crystal, symmetry, theory, result
CaMn2Si2, I4/mmm, r2SCAN meta-GGA, largest atom-resolved magnetic moment 3.47 μB; saturation magnetization 0.00 T; magnitude of the spin polarization at the Fermi level 0.0 %; energy gain of the FM state over the most stable alternative spin configuration -191 meV per magnetic atom
Fe₃CrO₆, #155, r2SCAN+U, largest atom-resolved magnetic moment 3.91 μB; saturation magnetization 0.00 T; energy gain of the FM state over the most stable alternative spin configuration -187 meV per magnetic atom